First-principles data

Task: estimate the DFT (r2SCAN) result for the Ga_Al-Si_Al complex in corundum (Al2O3) (charge -1, C3 symmetry).
Answer: average Si–O bond length over 6 bonds to the defect Si 1.817 Å and net μ_spin 0 μ_B

Task: estimate the harmonic transition-state theory on rev-vdW-DF2 result for the reaction CHC(C)NH* → CHC(C)N* + H* on Co/Si-terminated CoSi2(110) (remark: this method missed its lab check on barriers).
Answer: log10 of the forward rate constant in s⁻¹ at 200 °C 4.3, log10 of the forward rate constant in s⁻¹ at 300 °C 5.9, log10 of the forward rate constant in s⁻¹ at 400 °C 7.0 and log10 of the reverse rate constant in s⁻¹ at 300 °C, per site at unit coverages 5.8

Q: What does hybrid DFT (HSE06) give for W on Hf's site next to Y on Hf's site in monoclinic HfO2 (P21/c) (charge -1, spin 1, about C1 symmetry, nucleus: Y with 7 O at 2.17 to 2.36 Å, part of the defect, 3.31 Å from the atom with the most spin)?
A: The Voronoi spin population of the atom is 0.001 electrons, the integrated s spin density inside the atomic PAW sphere is 0.001 electrons, the p-projected spin magnetization within the atom's PAW sphere is 0.001 electrons, the N_d↑ − N_d↓ in the atom's PAW sphere is 0.001 electrons and the f-projected spin magnetization within the atom's PAW sphere is 0.001 electrons.

Q: What does r²SCAN+rVV10 give for HfO2:Y (Pca2₁, 6.25% cation-site substitution, 1.56% of O sites vacant for charge balance) ((001) film at +3% biaxial strain, one quasi-random Hf30Y2O63 cell, uniform polarization reversal with oxygen crossing the cation planes, through Pbcm) (remark: not checked against measurements)?
A: The polarization switching barrier is 171.6 meV per formula unit, the reaction energy of polarization switching, E_final − E_initial, without dopant rearrangement is 4.5 meV per formula unit and the spontaneous polarisation along c, taken as half the switched charge is 73.0 μC/cm2.

Q: What does PBEsol ΔSCF on r²SCAN+rVV10 geometries give for an O atom (in Cl2MoO; bonded to Mo, and to Rh of the surface) of reacted MoOCl4 (split into Cl2MoO (on Rh) and 2 × Cl (on Rh)) on bare Rh(111) surface (coverage 1.01 per nm²) (remark: not checked against measurements; other products may be lower)?
A: The ΔBE(O 1s) vs. O bonded to Mo in MoOCl4(g) (adsorbate-free surface work function Φ added) is -3.37 eV.

Task: estimate the HISS result for the Rh_Mg defect in Mg1 O1 (net spin 0 μB at charge +1 and 1 μB at charge 0) (remark: such values missed their lab check).
Answer: luminescence band width at 0 K for capture of an electron by the defect with charge +1 0.88 eV and emission linewidth at 0 K for hole capture by the 0 charge state 0.78 eV

Task: estimate the r²SCAN+rVV10 with HSE06 band edges result for the Al_i defect in trigonal Te (P3121) (remark: an unsure finite-size correction; a lower state may be missing; spin-orbit coupling matters here, and is left out; this method missed its lab check).
Answer: transition level ε(1+/1-) measured from the VBM 0.46 eV and transition level ε(1+/1-) measured down from the CBM 0.15 eV

Task: estimate the HSE06 ΔSCF on r²SCAN+rVV10 geometries result for a C atom (in C2H7Si; bonded to 3 H and Si; one of 2 alike) of reacted SiHMe3 (split into C2H7Si (on N) and CH3 (on Ga)) on bare GaN(10-10) surface (coverage 1.01 per nm²) (remark: its lab check passed, but had no case like this; other products may be lower).
Answer: C 1s binding energy (referenced to the vacuum level of the adsorbate-free surface, calibrated to one measured line) 289.28 eV

Task: estimate the DFT (LDA) result for Mg-doped polar orthorhombic (Pca2_1) ZrO2 with Mg on 3.12% of cation sites, compensating vacancies on 1.56% and uncompensated vacancies on 3.12% of the O sites (stress-free, one quasi-random Zr31MgO61 cell, single domain, axis 1 the long one and 3 along the polarization as counted from fluorite) (remark: not checked against measurements; functionals disagree widely).
Answer: stress-form piezoelectric constant (e33) -1.81 C m⁻²

Task: estimate the optB88-vdW//rev-vdW-DF2 result for adsorbed C2H2 on RhAl(110) (mixed Al/Rh termination, Al precoverage 15.8 nm⁻²) (1.01 nm² cell) (remark: the same calculation in rev-vdW-DF2 missed its lab check on clean surfaces; the surface itself rearranges).
Answer: binding energy to the surface (negative if bound) -2.01 eV and shift in adsorption energy vs. the clean surface (positive if weaker) 0.24 eV

Q: What does RPBE//rev-vdW-DF2 give for the reaction Cu(hfac)2* → Cu(hfac)* + hfac* on Al-terminated θ-CuAl2(001) precovered with 1.6 CH3CH(CH2)CH3 per nm² (1.83 nm² cell, hfac: hexafluoroacetylacetonate) (remark: the surface itself rearranges; an adsorbed state may be short-lived; it may split as it lands; the layer has a lower arrangement that the search missed; the saddle has no imaginary mode on a rigid slab; the top lies below the separated reactants or products)?
A: The intrinsic activation energy of the surface step, from the adsorbed reactant is -0.02 eV.

Q: What does DFT (r2SCAN) give for an O atom (bonded to 2 Ga and 1 Zn; 2.96 Å from the defect) at an O vacancy with one H 2.8 Å away (charge -1; as H on metal; the missing O was bonded to 1 Ga and 2 Zn; the metals nearest to the vacant site are Zn at 1.5 Å, Ga at 1.6 Å, Zn at 1.9 Å, Zn at 3.2 Å and Zn at 3.5 Å) in amorphous gallium-zinc oxide (1:5 Ga:Zn) (remark: such values missed their lab check; a learned potential made the glass; metals trap two of the electrons, and in HSE06 such forms are almost never as stable as charge +1)?
A: The C_Q (e²qQ/h) of ¹⁷O is 5.33 MHz and the η_Q is 0.32.

Task: estimate the LAK on r²SCAN geometries result for Si3Ge (space group P-4m2) in which Tl replaces 3.12% of the Ge atoms (3.8×10²⁰ cm⁻³) (ordered alloy, periodic array of neutral dopants, at the undoped r2SCAN lattice, no spin-orbit coupling) (remark: not checked against measurements).
Answer: spectral weight of the unfolded band at the Fermi surface 63 %, Tl character of the band at the Fermi surface 11 % and projected weight of the undoped band on the atom to be replaced, at the Fermi surface 1.1 %

Task: estimate the HSE06 on r²SCAN geometries result for Sn-doped InSb (F-43m, 4.5×10²⁰ cm⁻³, 3.12% of Sb sites substituted) (periodic array of neutral dopants, at the undoped r2SCAN+rVV10 lattice, no spin-orbit coupling) (remark: this method missed its lab check).
Answer: shift of the absorption onset to higher energy on adding as many holes to the rigid bands of the undoped host 0.402 eV, optical mass m_opt of the pristine host in the rigid-band approximation (RBA) at equivalent hole doping 0.370 m₀ and unscreened plasma energy E_p for an equal density of holes in the frozen band structure of the undoped crystal 1.30 eV

Q: What does r²SCAN ΔSCF on HSE06 geometries give for a C atom (bonded to 1 N at 1.57 Å and 3 Si at 1.90 to 1.94 Å; bonded to the added N; 1.4 Å into the 4H-SiC from the interface at the Si face (0001) of 4H-SiC) at a Si dangling bond (backed by three C) with N in place of the Si (charge 0; 1.1 Å into the 4H-SiC from the interface at the Si face (0001) of 4H-SiC) in a stack of SiO2/4H-SiC (polar faces) (remark: atoms' shifts narrowly missed their lab check; one small model of the interface)?
A: The C 1s chemical shift relative to the same atom in the absence of the defect is 1.32 eV.

Q: What does PBE0-D3(BJ)//ωB97X-D3(BJ) give for gaseous Ir(OOH)F5 (remark: spin-contaminated; strong spin-orbit coupling is left out)?
A: The energy of the quartet relative to the doublet is 14.1 kJ/mol.

Task: estimate the ωB97M-V/SMD//B3LYP-D4 result for acidic B–O hydrolysis by H3O⁺(aq) in borosilicate glass modeled as the B(OH)2–OSi(OH)3 cluster (2 further explicit waters, etchant at 1 mol/L, associative path) (remark: this method missed its lab check; probably too high, as the hydronium must stay beside the bond).
Answer: reactant-complex free energy at 25 °C, referenced to the free reactants 23.3 kJ mol⁻¹, Gibbs energy of activation Δ‡G for TS1 measured from the isolated reactants (formation of the B-O bond, 25 °C) 54.0 kJ mol⁻¹, relative free energy ΔG of the adduct IM1 at 25 °C (separated reactants taken as zero) 48.0 kJ mol⁻¹, relative free energy at 25 °C of the adduct formed as the second intermediate, with the sum of the isolated reactants set to zero 63.3 kJ mol⁻¹, TS3 free energy vs. free reactants (H transfer with B-O bond rupture, 25 °C) 65.6 kJ mol⁻¹ and free energy of the product complex with respect to the isolated reactants at 25 °C 32.2 kJ mol⁻¹

Task: estimate the LAK on r²SCAN geometries result for an O atom (neighbours In at 2.11 Å (which has 5 O), In at 2.21 Å (6 O), In at 2.36 Å (6 O), In at 2.45 Å (4 O); 3.62 Å from the defect) at an O vacancy holding one H (charge -1; as H on metal; the missing O was bonded to 1 In and 2 Ga; nearest metals Ga at 1.6 Å, In at 1.7 Å, Ga at 2.1 Å, In at 3.5 Å and In at 3.6 Å) in amorphous 4:1:1 indium-gallium-zinc oxide (remark: such values missed their lab check; a learned potential made the glass; it may ionize in a larger cell; metals trap two of the electrons, and in HSE06 such forms are almost never as stable as charge +1).
Answer: C_Q (e²qQ/h) of ¹⁷O -1.59 MHz and η_Q 0.58

Task: estimate the TASK on r²SCAN geometries result for iodine-doped cubic-phase ZnS (F-43m) (I on 3.12% of S sites, 8.0×10²⁰ I atoms per cm³) (periodic array of neutral dopants, at the undoped r2SCAN lattice, no spin-orbit coupling) (remark: not checked against measurements).
Answer: E_V(doped) − E_V(undoped) with the host cores aligned -0.026 eV, spectral weight P_Km(k) of the valence band edge state 98 %, fraction of the valence band edge state on iodine 2.0 %, ΔE_CBM (doped minus undoped, host cores aligned) -0.131 eV, band-unfolding weight of the CBM state 85 % and projection of the CBM state onto I 0.3 %

Task: estimate the HSE06 on r²SCAN geometries result for an O atom (bonded to 4 In; 3.05 Å from the defect) at an O vacancy (charge 0; the missing O was bonded to 2 In and 2 Zn; nearest metals Zn at 1.8 Å, In at 2.2 Å, In at 2.2 Å, Zn at 2.4 Å and Zn at 3.1 Å) in amorphous indium-zinc oxide (1:3 In:Zn) (remark: such values missed their lab check; a learned potential made the glass; it may ionize in a larger cell).
Answer: C_Q (e²qQ/h) of ¹⁷O 2.22 MHz

Task: estimate the rev-vdW-DF2//r²SCAN+rVV10 result for the reaction Si-H* + SiH3(NMe2) → Si-SiH3* + HNMe2 (ligand exchange on a hydrogen-ended surface) on Si(100)-(2×1) with a monolayer of hydrogen (one H on every dimerized Si) (1.18 nm² cell) (remark: not checked against measurements).
Answer: intrinsic activation energy (adsorbed state to transition state) 0.83 eV, E_TS relative to the separated reactants 0.44 eV, E(TS) − E(adsorbed products) 0.67 eV and overall kinetic barrier (largest E_later − E_earlier over all pairs of states, counting desorption) 0.83 eV

Task: estimate the hybrid DFT (HSE06) result for the Cl_O-Nb_Zr complex in monoclinic ZrO2 (P21/c) (charge +1, spin 1/2, on the O site with 3 Zr at a mean 2.09 Å, about C1 symmetry, nucleus: Zr with 7 O at 2.04 to 2.26 Å, 3.35 Å from the atom with the most spin) (remark: hardly checked against measurements for such a metal; the isotropic part is numerically unsure by about 3 MHz; the isotropic part lacks core polarization).
Answer: ⁹¹Zr isotropic hyperfine coupling constant -11.9 MHz

Task: estimate the harmonic transition-state theory on RPBE//rev-vdW-DF2 result for the reaction Ru(CO)4* → Ru(CO)3* + CO* on Ru/Si-terminated CsCl-type RuSi(110) precovered with 4.1 CO per nm² (0.97 nm² cell) (remark: it may split as it lands; the barrier may be too high, as the path starts above the reactants' lowest state; the saddle has no imaginary mode on a rigid slab; may be too fast, as any rise to the separated fragments isn't counted).
Answer: log10 of the forward rate constant in s⁻¹ at 200 °C 9.5, log10 of the forward rate constant in s⁻¹ at 300 °C 10.0 and log10 of the forward rate constant in s⁻¹ at 400 °C 10.3

Task: estimate the HISS + one-dimensional multiphonon theory with HSE06 coupling result for the B_N defect in c-BN (net spin 0 μB at charge +2 and 1 μB at charge +1) (remark: a lower electronic state was found; the spin is unsure; such values missed their lab check badly, and real capture can be far faster).
Answer: hole trapping cross-section at 300 K, direct multiphonon mechanism, trap charge +1 before capture 7.8e-18 cm²

Task: estimate the DD-PBE0 on HSE06 geometries result for the Ga_In-Mo_In complex in bixbyite In2O3 (Ia-3) (charge +2, spin 1/2, on the In site with 6 O at a mean 2.19 Å and the In site with 6 O at a mean 2.19 Å, about C1 symmetry, nucleus: In with 6 O at 2.15 to 2.35 Å, 3.36 Å from the atom with the most spin) (remark: the isotropic part lacks core polarization).
Answer: ¹¹⁵In isotropic hyperfine constant 66.9 MHz and axial hyperfine parameter b for indium-115 (with A∥ = a + 2b) 0.88 MHz

Task: estimate the DFT (r2SCAN) result for the Cu_Ga-Se_As complex in As1 Ga1 (charge -1, atom: Se with 1 Cu at 2.46 Å and 3 Ga at 2.50 Å, part of the defect).
Answer: ground-state Bader charge of Se -0.70 e

Task: estimate the r²SCAN with half a core hole result for an O atom (of a hydroxyl; neighbours Zn at 2.11 Å (which has 4 O), In at 2.35 Å (6 O), In at 2.44 Å (6 O); H at 0.972 Å; 0.97 Å from the defect) at interstitial H (charge +1; as a hydroxyl; nearest metals Zn at 2.4 Å, In at 2.8 Å, In at 2.8 Å, In at 2.9 Å and In at 3.2 Å) in amorphous indium-zinc oxide (2:1 In:Zn) (remark: such values missed their lab check; a learned potential made the glass).
Answer: O K-edge NEXAFS onset shift referenced to the same atom without the defect 2.30 eV and O K-edge XANES centroid shift (same atom, with defect minus without) 1.37 eV

Q: What does optB88-vdW//rev-vdW-DF2 give for the reaction CH4* → CH3* + H* on Al/Cu-terminated η2-CuAl(001) (axes b < c < a) (remark: not checked against measurements)?
A: The reaction energy at infinite separation of the adsorbed species is -0.18 eV.

Task: estimate the HISS result for a near-interface In_Al defect in a-Al2O3/In2O3(001) (bixbyite) (5.7 Å into the amorphous Al2O3 from interface 1, at a site bonded to 6 O) (remark: one site in one model; shallow levels aren't counted).
Answer: stable defect charge q over the entire band gap of bixbyite-type In2O3 0.00 e

Q: What does LAK ΔSCF on r²SCAN geometries give for a Zn atom (with a share of the trapped electrons; neighbours O at 1.91, 2.00 and 2.35 Å; nearest metal Zn at 2.31 Å; 2.58 Å from the defect) at interstitial H (charge -1; as a hydroxyl; nearest metals Ga at 2.5 Å, Zn at 2.5 Å, Zn at 2.5 Å, Zn at 2.6 Å and Ga at 2.7 Å) in amorphous gallium-zinc oxide (2:1 Ga:Zn) (remark: not checked against measurements; a learned potential made the glass; metals trap two of the electrons; includes a lasting rearrangement of the glass; without the cell's charged background, about 0.2 eV higher per unit of positive charge)?
A: The ΔBE(Zn 2p) relative to the Zn mean in the defect-free film is -0.63 eV.

Q: What does r²SCAN molecular dynamics give for the recoil ejection of Si from the surface of (101) face of low-cristobalite SiO2 carrying 4.9 Cl atoms per nm² (kick along the outward normal to the Si atom, which has 4 Si-O bonds to the surface and lies 3.37 Å below the highest atom, 1.63 nm² cell at 0 K, one trajectory after a recoil of 28.59 eV)?
A: The potential energy gained by the system at time 3.95 fs is 4.42 eV, the potential energy gained by the system at time 8.39 fs is 7.47 eV, the potential energy gained by the system at time 13.17 fs is 9.83 eV, the potential energy gained by the system at time 17.52 fs is 12.49 eV, the potential energy gained by the system at time 23.6 fs is 15.84 eV and the potential energy gained by the system at time 31.13 fs is 18.12 eV.

Task: estimate the HSE06-D3(BJ)//r²SCAN+rVV10 result for the etch step (*GeH)(*Si)2Si(OH) + HBr(g) → (*GeH)(*Si)SiBr(OH) + *SiH (HBr breaking the Si-Si back bond) on Si0.5Ge0.5(100): OH on each dimer Si, H on each dimer Ge, on alternate sides of the row (at a site where one Si atom starts bonded to O at 1.66, Si at 2.35, Si at 2.37, Ge at 2.47 Å, 1.22 nm² cell) (remark: not checked against measurements; one random arrangement of the alloy).
Answer: E_ads of the reactant prior to reaction (more negative = stronger binding) -0.50 eV and energy of reaction at the most stable site found, referenced to the separated reactants -0.67 eV